Calculated properties

cubic Ga1 Mn1 Rh2 (space group #225) | AM05 | magnetic moment: 1.0 Bohr magnetons per atom
Mg2La3YO8 (space group Amm2) | hybrid DFT (HSE06) | calculated E_g: 4.1 eV
rhombohedral Ba2N (dibarium nitride) (space group #166) | r2SCAN+D3(BJ) (remark: without LO-TO splitting) | ω_max(Γ): 340 1/cm
tetragonal ordered NiGe0.5Si0.5 (space group #129), +3% (001) biaxial strain | DFT-PBEsol (remark: doubtful) | energy relative to the unstrained structure: 17.28 meV atom⁻¹
HgMg2S2Se (space group P3m1) | DFT (LDA) | E_form: -1.0 eV per atom
monoclinic Ag5 Au3 (space group #10) | DFT-PBEsol | θ_D^el: 207.5 K
monoclinic Ge1 In2 Mg1 O8 Sb2 (space group #8) | DFT-PBEsol | directionally averaged hole effective mass (harmonic mean): 2.317 m0
rhombohedral B2 S4 Sr1 (space group #148), +3% biaxial (0001) strain at constant perpendicular cell length | DSH | calculated direct gap E_g,dir: 4.984 eV